With r2SCAN+rVV10, we obtain for the (211) surface of KInTe2 (space group I4/mcm) (ending in KIn over Te, from the bulk band edges) an electron affinity of 3.52 eV. With HSE06 hybrid DFT, we obtain for C vacancy in C12H12CaN2O8 (space group P21/c) (site 4e at 0.28 0.58 0.06) a transition level above valence band (+1/0) of 0.21 eV, a transition level below conduction band (+1/0) of 3.67 eV, a transition level above valence band (0/-1) of 2.62 eV and a transition level below conduction band (0/-1) of 1.27 eV. With r2SCAN+rVV10, we obtain for Ba2ZnS3 (space group Pnma) a formation energy of -1.98 eV/atom. With HSE06 hybrid DFT, we obtain for a pair made of an oxygen substitutional on nitrogen and a zirconium substitutional on aluminum in aluminum nitride (remark: another spin is within 0.1 eV) a net spin moment (charge 0) of 2 μB. Calculations on a (001) slab of Ag(AsF6)F (space group Pnma) (top layer 2 F, then F, As (out of AsF2), F, 2 F (out of AsF2) and F) with r2SCAN meta-GGA (remark: The electron affinity lies outside the usual range, so it may be wrong) yield a filled surface states above valence top of 0.34 eV and a tensile surface stress averaged over directions of 0.1 N/m. Calculations on the Ba–Nb antisite pair in Ba3Nb16O23 (space group Cmmm) (charge: 0) with r2SCAN meta-GGA (remark: ends as another defect, in which an exchanged atom lies far from the site that it was given) yield an energy to exchange two nearby atoms of 7.02 eV. With r2SCAN+rVV10, we obtain for SrPb2P2 (space group R-3m) a nearest neighbours (Pb–P) of 2.78 Å and a nearest neighbours (Sr–P) of 3.07 Å. Calculations on In2S3 (space group R-3c) with r2SCAN with HSE06 band edges yield a p type limit above valence band of 0.78 eV and a n type limit below conduction band of -1.03 eV. Calculations on a lithium-on-tin antisite in Li2CdSnS4 (space group Pmn21) (in the growth limit that most favours this defect) with r2SCAN with HSE06 band edges yield a formation energy with Fermi level in mid gap of 2.45 eV. Calculations on a lanthanum substitutional on calcium in Aurivillius-phase calcium bismuth tantalate (space group Cmc21) (in the growth limit that most favours this defect) with r2SCAN with HSE06 band edges (remark: further charges may be stable) yield a formation energy with Fermi level in mid gap of -0.61 eV. Calculations on a neutral Ag vacancy in AgInSeS (space group Cc) (Ag-rich) with r2SCAN+rVV10 yield a formation energy of 0.83 eV. With HSE06 hybrid DFT, we obtain for a (111) slab of GaSbS3 (space group Pnma) (top layer S, then Sb, S and S, from the bulk band edges) an ionization potential of 6.74 eV. Calculations on As migration by the interstitial mechanism in ZrSiO4 (space group I41/amd) (zircon-type, charge +3) with HSE06 hybrid DFT yield a migration barrier (along [0 0 1]) of 1.38 eV. Calculations on the (121) surface of Sc3Ni4Ge4 (space group Immm) (ending in Ni over Ge) with r2SCAN meta-GGA yield a surface energy of 1.46 J/m2. Calculations on an aluminum substitutional on magnesium in dolomite (calcium magnesium carbonate) (in the growth limit that most favours this defect) with r2SCAN with HSE06 band edges yield a formation energy with Fermi level in mid gap of 0.62 eV. With r2SCAN meta-GGA, we obtain for a (110) slab of MnRh5Al4 (space group P4/mmm) (top layer MnRh5Al4, then MnRh5Al4) a tensile surface stress averaged over directions of 2.8 N/m. With r2SCAN+rVV10, we obtain for the random-alloy phase of CdTe0.114Se0.886 (space group F-43m) a volume of 29.0 Å³/atom. Calculations on silicon with r2SCAN with HSE06 band edges yield a p type limit above valence band of -1.36 eV and a n type limit below conduction band of -1.27 eV. Calculations on an aluminum substitutional on silicon in moskvinite KNa2YSi6O15 (16j site at (0.17, 0.15, 0.47), most favorable growth conditions for the defect) with r2SCAN with HSE06 band edges yield a formation energy with Fermi level at valence band top (charge 0) of 2.36 eV and a formation energy with Fermi level at valence band top (charge -1) of 3.91 eV. Calculations on La on Hf's site next to interstitial F in monoclinic HfO2 (space group P21/c) with r2SCAN meta-GGA (remark: the host may rearrange around La_Hf–F_i(0)) yield a metastable transition level above valence band (0/-1) of 1.34 eV. With HSE06 hybrid DFT, we obtain for a calcium vacancy defect in calcium tetraborate (space group Pmn21) a transition level above valence band (+3/+2) of 0.12 eV, a transition level below conduction band (+3/+2) of 8.47 eV, a transition level above valence band (+2/-1) of 0.95 eV, a transition level below conduction band (+2/-1) of 7.64 eV, a transition level above valence band (-1/-2) of 1.26 eV and a transition level below conduction band (-1/-2) of 7.33 eV. Calculations on a (100) slab of BaNi(SO4)2 (space group C2/m) (top layer O, then O and S, from the bulk band edges) with HSE06 hybrid DFT yield an electron affinity of 3.08 eV. Calculations on a (010) slab of VMn2NiP2 (space group Pmc21) (top layer Mn, then P) with r2SCAN meta-GGA yield a work function of 4.33 eV. Calculations on a (100) slab of sodium manganese pyrophosphate (space group P-1) (top layer O, then MnO, from the bulk band edges) with r2SCAN+U yield an ionization potential of 4.89 eV.